* Ca3Y2Bi3 [P63/mcm]: r2SCAN+rVV10 heat of formation -0.9 eV per atom
* AlMn<sub>3</sub>B<sub>4</sub> [No. 47]: r²SCAN maximum magnetic moment on an individual atom 2.58 μ_B, saturation magnetic polarisation J<sub>s</sub> 0.00 T, magnitude of the spin polarisation P at the Fermi energy 0.00 %, min(E<sub>non</sub>-FM) − E<sub>FM</sub> -167 meV per magnetic atom
* ZnAl2B2ON4 [P21]: r²SCAN ρ 3.65 g/cc, energy relative to competing phases 99 meV/atom, E<sub>coh</sub> per atom 5.76 eV per atom
* Mn<sub>4</sub>Sm<sub>2</sub>Ba<sub>2</sub>O<sub>11</sub> [No. 3]: r²SCAN ρ 6.78 g/cc, energy relative to competing phases 39 meV/atom, density of states at the Fermi level 0.13 per eV per atom
* Cu<sub>2</sub>V<sub>2</sub>La [No. 156]: r²SCAN magnetic moment per atom 0.0 μ_B/atom
* AgCrZr<sub>2</sub> [No. 99]: r²SCAN volume per atom 19 Å3/atom
* Hf<sub>2</sub>ZnCaN<sub>4</sub> [No. 10]: r²SCAN heat of formation -1.5 eV per atom
* InZn<sub>2</sub>AgS<sub>4</sub> [No. 121]: HSE06 calculated minimum direct band gap 2.18 eV
* SnCo<sub>2</sub>BaN<sub>2</sub> [No. 65]: r²SCAN volume per atom 20 Å3/atom
* VMnCuSe<sub>4</sub> [No. 6]: r2SCAN+rVV10 ρ 5.73 g/cc, energy relative to competing phases 83 meV/atom, E<sub>coh</sub> per atom 3.99 eV per atom, density of states at the Fermi level 0.36 per eV per atom
* RhV (111) [No. 141]: r²SCAN surface formation energy 2.5 J m-2
* Cu<sub>2</sub>AgAsO<sub>4</sub> [No. 1]: r2SCAN+rVV10 heat of formation -0.9 eV per atom